Calculated properties

4H-SiC(0001), with one H on each top Si atom, reaction Si-H* + SiMe3(NMe2) → Si-SiMe3* + HNMe2 (SiMe3(NMe2) = (dimethylamino)trimethylsilane), 0.98 nm² cell by r²SCAN+rVV10 (remark: not checked against measurements; on the hexagonally stacked one of this polytype's two terraces) => energy of the adsorbed products relative to the separated reactants 0.53 eV, overall reaction energy, separated reactants to separated products 0.83 eV, energy required to desorb the gaseous product 0.30 eV